With HSE06-D3(BJ)//r2SCAN+rVV10, we obtain for the reaction HfCp2Cl2 → Hf(C5H5)2Cl* + Cl* (opening one of the surface's Si-Si bonds; HfCp2Cl2 = dichlorobis(cyclopentadienyl)hafnium) on Si(100)-(2×1):H with one H per dimer atom (1.18 nm² surface unit cell) (remark: r2SCAN+rVV10 missed its lab check on barriers; a lower path may exist; the saddle may be that of another motion) an energy barrier with respect to the adsorbed state of 2.12 eV and an energy of the transition state with respect to the separated reactants of 1.38 eV.

Calculations on the reaction O-H* + (O)2AlCl* → (O)3Al* + HCl (later ligand exchange; following O-H* + AlCl3 → O-AlCl2* + HCl and then O-H* + O-AlCl2* → (O)2AlCl* + HCl; the grafted Al is bonded to two O and one OH of the surface) on hydroxylated α-Al2O3(0001) surface (15.3 bridging OH nm⁻²) (surface cell area 1.37 nm²) with RPBE//r2SCAN+rVV10 (remark: r2SCAN+rVV10 missed its lab check on barriers; the products lie above the transition state; the saddle covers only part of the step) yield a forward activation energy of 1.50 eV and an overall activation energy, largest rise from any state to a later one, with desorption included of 1.66 eV.

Calculations on the reaction CH4(g) + H* → CH3* + H2(g) (exchange with a surface group; the two bonds swap partners) at a surface Si atom at a step's edge on H-terminated 4H-SiC(000-1) with bilayer steps (surface cell area 2.62 nm²) with rev-vdW-DF2//r2SCAN+rVV10 (remark: not checked against measurements) yield an activation energy with respect to the adsorbed reactant of 3.48 eV, an E_TS − E(separated reactants) of 3.33 eV, a barrier for the back reaction of the adsorbed products of 3.04 eV and an overall activation energy, largest rise from any state to a later one, with desorption included of 3.48 eV.

Calculations on the reaction O-H* + HfCl4 → O-HfCl3* + HCl (first ligand exchange) on Ge(100) (2×1) dimer surface, one OH and one H per dimer, OH on the same-side atom of successive dimers (surface cell area 1.28 nm²) with r2SCAN+rVV10 (remark: this method missed its lab check on barriers) yield an activation energy with respect to the adsorbed reactant of 0.87 eV, an E_TS − E(separated reactants) of -0.79 eV, a barrier for the back reaction of the adsorbed products of 0.06 eV and an overall activation energy, largest rise from any state to a later one, with desorption included of 0.96 eV.

With rev-vdW-DF2//r2SCAN+rVV10, we obtain for the reaction O-Mo(NtBu)2(NMe2)* + H → O-Mo(NtBu)2* + HNMe2 (ligand's removal by a hydrogen atom; following O-H* + Mo(NtBu)2(NMe2)2 → O-Mo(NtBu)2(NMe2)* + HNMe2; the grafted Mo is bonded to one O of the surface) on SiO2(101) surface (α-cristobalite) bearing 4.9 OH/nm² as single silanols (surface cell area 1.63 nm²) (remark: not checked against measurements; the surface has already gained unpaired spins) an activation energy with respect to the adsorbed reactant of 0.25 eV.

With HSE06-D3(BJ)//r2SCAN+rVV10, we obtain for the etch step *Ti + *OH + HF(g) → *Ti-F + H2O(g) (HF turning OH into H2O; once the site has reacted with 1 HF) on clean anatase TiO2(001) (surface unit cell of 1.28 nm²) (remark: not checked against measurements; a barrierless path may exist; a better way to the gas may need less; a higher saddle may lie on the way; no saddle was found) an energy barrier from the start of the reaction path of 1.75 eV.

Calculations on the reaction MoCl5 → MoCl4* + Cl* (dissociative adsorption) on Al(111) clean surface (surface cell area 1.10 nm²) with r2SCAN+rVV10 (remark: this method missed its lab check on barriers) yield an activation energy with respect to the adsorbed reactant of 0.18 eV, an E_TS − E(separated reactants) of -3.64 eV and a reverse activation energy of 0.46 eV.

Calculations on the reaction pyridine → C5H5N* (in which its C bonds to the surface's O) on disordered RuO2 on Ru(0001) with an OH density of 3.8 nm⁻² (ruthenium native-oxide model) (1.57 nm² surface unit cell) with r2SCAN+rVV10 (remark: this method missed its lab check on barriers; a higher saddle may lie on the way; includes a rearrangement of the surface; one patch of a glass that a learned potential made) yield an energy barrier with respect to the adsorbed state of 2.22 eV.

Calculations on the reaction C2H5S* → C2H5* + S* at a full inhibitor layer of ethanethiol (bound by EtSH → C2H5S* + ½ H2; 6.3 per nm²) on clean Ru(0001) surface (1.57 nm² surface unit cell) with r2SCAN+rVV10 (remark: this method missed its lab check on layers' densities and losses) yield a barrier height of 0.85 eV.

Calculations on the reaction H* + H* → H2(g) (recombinative desorption) at the two atoms of one dimer (Ge-H and Ge-H) on otherwise clean Si0.5Ge0.5(001)(2×1) of an unrelaxed epilayer lattice-locked to silicon, −2.0% biaxial strain (surface cell area 2.36 nm²) with rev-vdW-DF2//r2SCAN+rVV10 (remark: r2SCAN+rVV10 missed its lab check on barriers; a higher saddle may lie on the way; one random arrangement of the alloy; other bonds change too; the surface rearranged as it relaxed) yield a forward activation energy of 1.73 eV and a barrier for the back reaction of the adsorbed products of 0.98 eV.

With r2SCAN+rVV10, we obtain for the reaction Mo(NtBu)2(NMe2)2 → Mo(NtBu)2(NMe2)* + NMe2* (with further changes of bonds; Mo(NtBu)2(NMe2)2 = bis(tert-butylimido)bis(dimethylamido)molybdenum) on Cu2O(100) with a bridging OH density of 5.6 nm⁻², as a model of the native oxide on Cu (1.43 nm² surface unit cell) (remark: this method missed its lab check on barriers; a lower path may exist) an energy barrier with respect to the adsorbed state of 0.98 eV and an energy of the transition state with respect to the separated reactants of -0.36 eV.

Calculations on the reaction N-H* + GeH4 → N-GeH3* + H2 on a-Si3N4 slab terminated by NH2 (4.3 nm⁻²) and NH (4.3 nm⁻²) (1.16 nm² surface unit cell) with optB88-vdW//r2SCAN+rVV10 (remark: r2SCAN+rVV10 missed its lab check on barriers; its edge-sharing tetrahedra may be unusually reactive; one patch of a glass that a learned potential made; the slab has a lower form) yield an energy barrier with respect to the adsorbed state of 1.93 eV and an energy of the transition state with respect to the separated reactants of 1.53 eV.

Calculations on the etch step SF6(g) → 5 F (each on 3 Nb) + SF (on 3 Nb) (SF6 breaking its S-F bond) on clean Nb(110) surface (surface unit cell of 1.23 nm²) with RPBE//r2SCAN+rVV10 (remark: not checked against measurements) yield a reaction barrier with respect to the adsorbed reactant of 0.13 eV, an E_TS − E_separated reactants of 0.28 eV, a reverse activation energy of 13.90 eV and an overall activation energy, taken as the largest climb from any state to a later one of 0.28 eV.

Calculations on the etch step *CoBr + *Br → CoBr2(g) (the Co is an adatom, and takes Br from the terrace) on Co(0001) with 4.8 Br/nm² on the terrace (surface unit cell of 0.84 nm²) with r2SCAN+rVV10 (remark: not checked against measurements) yield a barrier height of 0.01 eV.

Calculations on the etch step *ZrCl + *O + HCl(g) → *ZrCl-Cl + *O-H (HCl splitting its H-Cl bond; once the site has reacted with 1 HCl) on bare m-ZrO2(-111) surface (surface unit cell of 1.33 nm²) with r2SCAN+rVV10 (remark: not checked against measurements; a barrierless path may exist; a higher saddle may lie on the way; no saddle was found) yield an energy barrier from the start of the reaction path of 0.29 eV.

Calculations on the reaction Cl* + H* → HCl(g) (recombinative desorption) at neighbouring atoms of two dimers in one row (Si-Cl and Si-H) on otherwise clean Si(001)-(2×1) with one subsurface P atom directly below the reaction site (surface cell area 2.36 nm²) with RPBE//r2SCAN+rVV10 (remark: r2SCAN+rVV10 missed its lab check on barriers; no saddle was found) yield a forward activation energy of 2.28 eV.

With HSE06-D3(BJ)//r2SCAN+rVV10, we obtain for the reaction GaCH3(g) + NH2* → NH(GaH(CH3))* (insertion in a surface bond) at a surface Al atom on H-precovered AlN(0001), reaction site excepted (three out of four top-layer atoms carry H, as does an Al next to the site, 1.00 nm² simulation cell) (remark: not checked against measurements; a higher saddle may lie on the way; an electron probably moves on adsorption; the surface has already gained unpaired spins; the surface rearranged as it relaxed) an activation energy with respect to the adsorbed reactant of 1.10 eV.

With rev-vdW-DF2//r2SCAN+rVV10, we obtain for the reaction O-H* + O-Sn(NMe2)3* → (O)2Sn(NMe2)2* + HNMe2 (later ligand exchange; following O-H* + Sn(NMe2)4 → O-Sn(NMe2)3* + HNMe2; the grafted Sn is bonded to two O of the surface) on amorphous InGaZnO4 with 6.9 OH per nm² (1.16 nm² cell) (remark: r2SCAN+rVV10 missed its lab check on barriers; one patch of a glass that a learned potential made) a forward activation energy of 0.59 eV.

With rev-vdW-DF2//r2SCAN+rVV10, we obtain for the reaction [C4H9O3P]H* + Mo(NtBu)2(NMe2)2 → [C4H9O3P]Mo(NtBu)2(NMe2)* + HNMe2 (Mo(NtBu)2(NMe2)2 = bis(tert-butylimido)bis(dimethylamido)molybdenum) at a full inhibitor layer of butylphosphonic acid (bound by BuPO3H2 → PC4H10O3* + ½ H2; 5.6 per nm²) on bare (100) face of TiN (1.78 nm² surface unit cell) (remark: not checked against measurements; from a constrained structure, not a true saddle; its electronic state is in doubt) an energy barrier with respect to the adsorbed state of 9.59 eV.

With RPBE//r2SCAN+rVV10, we obtain for the etch step *Zn + *SH + HBr(g) → *Zn-Br + H2S(g) (HBr turning SH into H2S) on zinc-blende ZnS(110), with one H2S for each top Zn, a third of them split into SH and H (surface unit cell of 1.22 nm²) (remark: not checked against measurements; a barrierless path may exist; the reference surface relaxed to a lower form; the saddle covers only part of the step) an activation barrier from an intermediate of 0.43 eV and an E_TS − E_separated reactants of 0.44 eV.

Calculations on the reaction Si-N + NH3 → Si-NH2 + H-N of one molecule with one Si-N bond in amorphous Si4O5N2 (mean over 3 typical bonds) with rev-vdW-DF2 on r2SCAN+rVV10 geometries (remark: barely checked against measurements; a learned potential made the glass; probably about 0.2 eV too low, to judge by coupled cluster on molecules; at some sites the attacked bond doesn't fully break; at some sites a higher saddle may lie on the way; at some sites it includes the molecule's move from another atom, where it may react more easily) yield a transition-state energy above the molecule's lowest state beside the bond of 2.05 eV.

With ωB97M-V//r2SCAN+rVV10, we obtain for the reaction N-H* + Ge2H6 → N-GeH2(GeH3)* + H2 on a-Si2N2O (NH2: 1.7 nm⁻², OH: 3.4 nm⁻², NH: 3.4 nm⁻²) (1.18 nm² surface unit cell) (remark: r2SCAN+rVV10 missed its lab check on barriers; its edge-sharing tetrahedra may be unusually reactive; one patch of a glass that a learned potential made; the slab has a lower form) an energy barrier with respect to the adsorbed state of 1.98 eV and an energy of the transition state with respect to the separated reactants of 1.43 eV.

With HSE06-D3(BJ)//r2SCAN+rVV10, we obtain for the reaction MoO2Cl* + H2 → (MoO2Cl·H2)* (with its H-H bond parted) on amorphous WO3 with 4.1 OH per nm² (a model of tungsten's native oxide), carrying the product of O-H* + MoO2Cl2 → O-MoO2Cl* + HCl (1.46 nm² surface unit cell) (remark: not checked against measurements; a spin crossing wasn't calculated; one patch of a glass that a learned potential made; the path was followed in a higher electronic state; the precursor's own reaction is doubtful) an energy barrier with respect to the adsorbed state of 1.74 eV and an energy of the transition state with respect to the separated reactants of 1.69 eV.

Calculations on the reaction C6H13* + H2 → C6H14 + H* at a full inhibitor layer of hexanethiol (bound by HexSH → C6H13* + S* + ½ H2; 2.6 per nm²) on clean Mo(110) surface (1.54 nm² surface unit cell) with rev-vdW-DF2//r2SCAN+rVV10 (remark: r2SCAN+rVV10 missed its lab check on layers' densities and losses) yield an energy barrier with respect to the adsorbed state of 0.25 eV, an energy of the transition state with respect to the separated reactants of 0.16 eV, a maximum barrier from a local minimum on the reaction path of 1.02 eV, a final-state energy with products adsorbed, relative to reactants at infinite separation of -0.74 eV, a ΔE, separated reactants → separated products of -0.13 eV and a product desorption energy of 0.61 eV.

Calculations on the reaction HfCp(NMe2)3 → Hf(C5H5)(NMe2)2* + NMe2* (HfCp(NMe2)3 = (cyclopentadienyl)tris(dimethylamido)hafnium) on amorphous MoO3, OH coverage 4.1 nm⁻² (native MoOx model) (1.46 nm² surface unit cell) with r2SCAN+rVV10 (remark: this method missed its lab check on barriers; a lower path may exist; an electron probably moves on adsorption; one patch of a glass that a learned potential made; the path was followed in a higher electronic state) yield an energy barrier with respect to the adsorbed state of 0.82 eV.

With rev-vdW-DF2 on r2SCAN+rVV10 geometries, we obtain for the reaction Si-N + H2S → Si-SH + H-N of one molecule with one Si-N bond in amorphous SiCN:H dielectric whose H atomic fraction is 39% (represented by Si36N22C28H54) (single representative site, bond length 1.81 Å, nearest neighbors 1 H, 1 N and 2 C for the attacked Si and 3 Si for the leaving N, Si–N–Si angles of 109° and 123° with the breaking bond) (remark: barely checked against measurements; the glass is a bond-switching model; probably about 0.2 eV too low, to judge by coupled cluster on molecules) a transition-state energy above the molecule's lowest state beside the bond of 1.12 eV.

With HSE06-D3(BJ)//r2SCAN+rVV10, we obtain for the ligand transfer F* + HI → I* + HF, which hands I to a top Zn atom (originally bonded to 4 F and 1 O) on fluorinated wurtzite ZnO(10-10), with 11.9 F per nm² (1.34 nm² cell) (remark: r2SCAN+rVV10 missed its lab check on barriers; the surface is metastable, as it has a lower form) a reaction barrier with respect to the adsorbed reactant of 0.10 eV, an E_TS − E_separated reactants of -0.31 eV, an E_TS − E_products(ads) of 0.81 eV and an overall energy barrier, desorption included (largest energy rise from any state to any later state) of 0.11 eV.

With RPBE//r2SCAN+rVV10, we obtain for the reaction NMe2* → MeN=CH2* + H* (ligand's decomposition on a metal; following HNMe2 → NMe2* + H) on Ir(111) clean surface (surface cell area 1.02 nm²) a forward activation energy of 0.48 eV and a reverse activation energy of 0.69 eV.

Calculations on the reaction nPrCOOH → C4H7O2* + H* (by C-H scission; nPrCOOH = butanoic acid) on clean W(110) surface (1.13 nm² surface unit cell) with optB88-vdW//r2SCAN+rVV10 (remark: r2SCAN+rVV10 missed its lab check on barriers; the adsorbed molecule has a nearly broken bond) yield an energy barrier with respect to the adsorbed state of 0.73 eV.

With r2SCAN+rVV10, we obtain for the reaction Pb (adatom) + Si (top layer) → Pb (top layer) + Si (adatom) (an adatom's exchange into the top layer) on bare Si(001)-(2×1) surface, biaxial strain −3.0% (surface cell area 2.22 nm²) (remark: not checked against measurements; a structure isn't fully relaxed) a forward activation energy of 1.41 eV and a reverse activation energy of 0.99 eV.

Calculations on the reaction O-H* + SiMe3(NMe2) → O-SiMe3* + HNMe2 (SiMe3(NMe2) = (dimethylamino)trimethylsilane) on (0001) surface of wurtzite CoO bearing 5.7 bridging OH groups per square nanometre, representing cobalt native oxide (1.40 nm² surface unit cell) with optB88-vdW//r2SCAN+rVV10 (remark: r2SCAN+rVV10 missed its lab check on barriers; a lower path may exist; the saddle may be that of another motion; this method nearly closes the oxide's gap) yield an energy barrier with respect to the adsorbed state of 0.74 eV and an energy of the transition state with respect to the separated reactants of -0.14 eV.

With r2SCAN+rVV10, we obtain for the reaction O-H* + SiMe2(NMe2)2 → O-SiMe2(NMe2)* + HNMe2 (first ligand exchange) on hydroxylated monoclinic HfO2(-111), with 2.3 terminal OH and 2.3 bridging OH per nm² (1.31 nm² cell) (remark: this method missed its lab check on barriers; a higher saddle may lie on the way; a lower path may exist; the barrier may be largely the molecule's release from another site) an activation energy with respect to the adsorbed reactant of 1.03 eV, an E_TS − E(separated reactants) of -0.37 eV and an overall activation energy, largest rise from any state to a later one, with desorption included of 1.03 eV.